Computed values

## NbSc₂LiO₆ (R3, no. 146), biaxial ε∥ = +3%, (0001) plane
DFT-r2SCAN results
energy relative to the unstrained cell: 19.93 meV/atom
mean in-plane stress, positive in tension: 8.913 GPa

## Cd₃PBr₂Cl (Pm, no. 6)
DFT-PBEsol results
transverse speed of sound in a polycrystal: 1.259 km/s
elastic Debye temperature: 132.1 K

## SnCaNaK (F-43m, no. 216)
PET-OMat-S (machine-learned potential) results
volume: 31.5 Å³ per atom

## PtWZr₆ (I4/mmm, no. 139), uniaxial strain ∥ [110]: -1.6%
r2SCAN+SOC results
calculated band gap: 0.00 eV

## Cu₂SrP (I-4m2, no. 119)
optB88-vdW results
volume: 20.4 Å³ per atom

## Hf₂SiGe (Amm2, no. 38)
DFT-HSE06 results
remark: doubtful: it includes the strain energy of another functional's geometry
energy of formation: -0.77 eV per atom

## Mo₃Nb₅ (P4/mmm, no. 123)
HSE12s results
bulk modulus: 220 GPa

## LiZrBi (P4/nmm)
MACE-MPA-0 (machine-learned potential) results
energy of formation: -0.38 eV per atom

## HfS (I41md), -1% biaxial strain in the (001) plane
DFT-PBEsol results
energy relative to the unstrained cell: 3.504 meV/atom
mean in-plane stress, positive in tension: -3.417 GPa

## AlNaSe₂O₈ (C2/m, no. 12)
SevenNet-0 (machine-learned potential) results
remark: without LO-TO splitting
top optical phonon: 929 cm⁻¹

## RbCs₃N₆Cl₂ (P4, no. 75)
DFT-PBEsol results
energy of formation: -0.80 eV per atom

## CdZn₂BeSeTe₃ (Pm, no. 6), pressurized to 8 GPa
HSE12 results
calculated band gap: 2.32 eV